First-principles data

## B₄Mo₃ in Immm, no. 71
GGA-PBEsol results
bulk modulus: 326 GPa

## Cu₅Ge in R32, no. 155, +1.6% biaxial strain in the (0001) plane
SevenNet-0 (machine-learned potential) results
lowest optical phonon at the zone centre (negative if imaginary): 79.77 cm⁻¹

## GaIn₃P₃Sb in R3m, no. 160, on the lattice of In3GaAs3Sb
MACE-MPA-0 (machine-learned potential) results
remark: without LO-TO splitting
highest zone-center phonon frequency: 300 cm⁻¹

## Co₂KP₂ in I4/mmm, no. 139
SevenNet-0 (machine-learned potential) results
remark: without LO-TO splitting
highest zone-center phonon frequency: 353 cm⁻¹